| Crystal | Symmetry | System | Functional | Average outward movement of the atoms coordinating the defect site [Å] | Maximum atomic displacement in the host lattice [Å] |
|---|---|---|---|---|---|
| BiInSb₂Te₆ | P1 | neutral Te vacancy (site 3 of 6), 30-atom cell | r2SCAN+D3(BJ) | -0.216 | 0.346 |